First-principles data

- Zn2Hg2SSeTe2 (space group Fmm2): vdW-DF3-opt1 mixing energy relative to Hg4SSeTe2 and Zn4SSeTe2 in the I-42m structure 12.83 meV/atom